Computed values

monoclinic Ba3CaSn2Sb4 (space group C2, #5) by r2SCAN (remark: doubtful: it includes the strain energy of another functional's geometry) → ΔH_mix relative to Ba2SnSb2 (Immm) and Ca2SnSb2 (Immm) 25.67 meV/atom